Calculated properties

CaTi2O5 [Pmmn] was studied in r²SCAN, where its V/N equals 12.8 Å³ per atom.

WReB4 [Pmmn] was studied in r²SCAN, where its G-modulus equals 283 GPa and its E equals 663 GPa.

Within r²SCAN, Ag2BeSiO4 [I-4] is found to have a G-modulus of 45 GPa and an E of 122 GPa.

Cu3TiTa3O11 [P6322] was studied in Boltzmann equation in r2SCAN+U, where its mean phonon Γ/ω (r2SCAN+U, 300 K) equals 12.2 %.

The (100) surface of PaAs [Fm-3m] was studied in r²SCAN, where its work function Φ equals 3.17 eV.

Cu3SiH [Pm-3m] (spin-orbit: if heavy) was studied in r2SCAN with the coupling to phonons, where its Sommerfeld coefficient γ (r2SCAN, SOC-corrected where applicable) equals 3.98 mJ/(mol K²).

ScTaCo2BiSb [I-4] was studied in r2SCAN with the gap of HSE06, with independent particles, where its extinction coefficient k of the film at 365 nm equals 3.00 and its real part of the film's complex refractive index at 365 nm equals 3.49.

NiCuSi4 [P4/mmm] was studied in PBEsol, where its compression modulus equals 136 GPa.